| crystal | space group | system | functional | substitution energy [eV] |
|---|---|---|---|---|
| TaNb2AlB8 | P6/mmm, no. 191 | vanadium at the Ta position, 1 in every 4 substituted | GGA-PBEsol | -0.14 |